First-principles data

| compound | symmetry | system | theory | remark | result |
|---|---|---|---|---|---|
| AsBi2SbSe3Te3 | - | 2D form | GGA-PBEsol | doubtful | hole mass (harmonic mean over directions) 0.560 m_e |
| HfZrN2I2 | R3m | - | PBE+D3(BJ) | - | hole mass (harmonic mean over directions) 0.625 m_e; shear modulus (Hill average) 27.29 GPa; Young's modulus (Hill average) 69.98 GPa; elastic constant C11 168.4 GPa; elastic constant C12 64.84 GPa |
| STeW | No. 164 | 2D form, 1 layer | PBE+D3(BJ) | - | hole mass (harmonic mean over directions) 8.297 m_e |
| BeS4Zn3 | No. 215 | - | PBE+U | - | hole mass (harmonic mean over directions) 0.465 m_e; energy of mixing from BeS and ZnS in the F-43m structure 22.97 meV/atom |
| Hg2ZnCdTe4 | I-42m | - | r²SCAN | - | hole mass (harmonic mean over directions) 0.083 m_e; energy of mixing from HgZnTe2 and HgCdTe2 in the P-4m2 structure -1.799 meV/atom |
| Al2AsSb | No. 160 | - | GGA-PBEsol | - | hole mass (harmonic mean over directions) 0.191 m_e; shear modulus (Hill average) 32.88 GPa; Young's modulus (Hill average) 83.58 GPa; elastic constant C11 109.5 GPa; elastic constant C12 37.88 GPa |
| HfO4Zr | No. 88 | - | GGA-PBEsol | doubtful | hole mass (harmonic mean over directions) 1.606 m_e |
| GaO3Sc | No. 155 | - | GGA-PBE | doubtful | hole mass (harmonic mean over directions) 1.447 m_e |
| CsRbO6Cl2 | R3m | - | DFT-LDA | - | hole mass (harmonic mean over directions) 4.153 m_e |
| Al2InO6Sc | No. 8 | - | mBJ | - | hole mass (harmonic mean over directions) 4.325 m_e |
| S2Se2TeZn5 | No. 119 | - | GGA-PBE | doubtful | hole mass (harmonic mean over directions) 0.278 m_e |
| Hf6O16SnZr | No. 38 | - | GGA-PBEsol | - | hole mass (harmonic mean over directions) 1.399 m_e |